{"compound": "Cs2CaSiTe4", "space_group": "Fddd, #70", "method": "r2SCAN+rVV10", "average volume per atom [Å³ per atom]": 43.2}
{"compound": "Os2HfSn", "space_group": "Fm-3m, #225", "method": "GGA-PBE", "average volume per atom [Å³ per atom]": 17.1}
{"compound": "ErSCl", "space_group": "Pmmn, #59", "method": "r2SCAN+rVV10", "density [g/cm3]": 5.05, "decomposition energy (negative if stable) [meV atom⁻¹]": -3}
{"compound": "ScZr", "space_group": "C2/m, #12", "method": "r²SCAN", "average volume per atom [Å³ per atom]": 23.9}